{"compound": "AlNiSc₂", "space_group": "Fm-3m", "method": "r²SCAN", "largest local moment [Bohr magnetons]": 0.59, "spontaneous magnetization [T]": 0.00, "magnitude of the spin polarization at the Fermi level [%]": 0.00, "energy by which FM order is favored over the best competing order [meV per magnetic atom]": -15}